Simulation summary

hydroxylated bixbyite Y2O3(111) surface with 3.1 bridging OH groups per nm², surface Y atom (bonded to 5 O, and to S of the adsorbate; 1.5 Å below the adsorbate-free surface's top heavy atom; one of 3 alike) beside the adsorbed product of the step OH* + EtSH → SEt* + H2O, surface concentration Γ = 0.52 nm⁻² | r²SCAN ΔSCF on r²SCAN+rVV10 geometries (remark: its lab check passed, but had no case like this; the product may have lower forms; less sure for a transition metal in a compound) | Y 3d5/2 binding energy shift relative to the substrate peak 0.24 eV | ΔBE_initial(Y 3d5/2) vs. substrate peak 0.31 eV | ΔBE_final(Y 3d5/2) vs. substrate peak -0.07 eV